Computed values

amorphous HfO2 with 6.7 F per nm², Cl atom (in Cl3Si; bonded to Si; one of 3 alike) of reacted SiCl4 (split into Cl3Si (on O) and Cl (on Hf)), coverage 0.84 per nm² by r2SCAN on r2SCAN+rVV10 geometries (remark: one small patch, and a learned potential made the glass; the surface is metastable, as it has a lower form; other products may be lower) → Bader charge on Cl in the ground state -0.72 e, QTAIM charge of Cl in the presence of the core hole, including the hole's charge 0.04 e, Bader electrons gained by the adsorbate upon core-hole creation (overestimates the charge transfer) 0.13, range of initial-state Cl 2p3/2 core-level shifts among like atoms (max − min) 0.21 eV